r2SCAN run on BaAu4Al [C2/m] finished: worst-axis ρ0λ = 25.6 ×10⁻¹⁶ Ω m²
r2SCAN run on Ca₃In₃IrSn₂ [P6̄2m, hexagonal] finished: worst-axis ρ0λ = 20.0 ×10⁻¹⁶ Ω m²
r2SCAN run on MnIr5Al6 [Cmmm] finished: worst-axis ρ0λ = 45.0 ×10⁻¹⁶ Ω m²
r2SCAN run on HfZrAs [P-62m] finished: worst-axis ρ0λ = 42.6 ×10⁻¹⁶ Ω m²
r2SCAN run on Ni8Ga2Sb [C2/m] finished: worst-axis ρ0λ = 11.2 ×10⁻¹⁶ Ω m²
r2SCAN run on W2RuB2 [P4/mnc] finished: worst-axis ρ0λ = 33.7 ×10⁻¹⁶ Ω m²
r2SCAN run on Co₂CuGe₂ [Pmma, orthorhombic] finished: worst-axis ρ0λ = 28.1 ×10⁻¹⁶ Ω m², current spin polarization = 5 %
r2SCAN+rVV10 run on CoCrTe₄ [P2/m, monoclinic] finished: worst-axis ρ0λ = 51.7 ×10⁻¹⁶ Ω m²
r2SCAN run on Al₂La₃Si₃ [Cmcm, orthorhombic] finished: worst-axis ρ0λ = 47.3 ×10⁻¹⁶ Ω m², current spin polarization = -4 %
r2SCAN run on Ag₃AlLa₂ [Cm, monoclinic] finished: worst-axis ρ0λ = 29.8 ×10⁻¹⁶ Ω m²
r2SCAN run on Pt₃Sn₄ [R3̄m, rhombohedral] finished: worst-axis ρ0λ = 23.1 ×10⁻¹⁶ Ω m²
r2SCAN run on AgCu₂Y₂ [P4/mbm, tetragonal] finished: worst-axis ρ0λ = 15.1 ×10⁻¹⁶ Ω m²
r2SCAN run on Mo₂Sc₅ [I4/mmm, tetragonal] finished: worst-axis ρ0λ = 281 ×10⁻¹⁶ Ω m²
r2SCAN run on Sc6SbAs2Se3 [C2/m] finished: worst-axis ρ0λ = 27.7 ×10⁻¹⁶ Ω m²
r2SCAN+rVV10 run on CrCuTe₄ [P2/m, monoclinic] finished: worst-axis ρ0λ = 192 ×10⁻¹⁶ Ω m²
r2SCAN run on AlGa₅La₁₂ [Immm, orthorhombic] finished: worst-axis ρ0λ = 51.3 ×10⁻¹⁶ Ω m², current spin polarization = 13 %
r2SCAN run on Sc4Mg5Co2 [P2/m] finished: worst-axis ρ0λ = 34.3 ×10⁻¹⁶ Ω m²
r2SCAN run on Ru₃Ta [P6₃/mmc, hexagonal] finished: worst-axis ρ0λ = 10.4 ×10⁻¹⁶ Ω m²
r2SCAN run on RhZn₅ [Immm, orthorhombic] finished: worst-axis ρ0λ = 26.4 ×10⁻¹⁶ Ω m²
r2SCAN run on Sc4Co3Pt [R-3m] finished: worst-axis ρ0λ = 15.8 ×10⁻¹⁶ Ω m², current spin polarization = 67 %
r2SCAN run on La2Pt4CuAl3 [P-4m2] finished: worst-axis ρ0λ = 36.3 ×10⁻¹⁶ Ω m²
r2SCAN run on BaPd6Si4 [P-6m2] finished: worst-axis ρ0λ = 30.0 ×10⁻¹⁶ Ω m²
r2SCAN run on Ca₂Fe₂NSi₂ [C2/m, monoclinic] finished: worst-axis ρ0λ = 43.1 ×10⁻¹⁶ Ω m²
r2SCAN+rVV10 run on Ba₄Pd [I4/mmm, tetragonal] finished: worst-axis ρ0λ = 60.3 ×10⁻¹⁶ Ω m²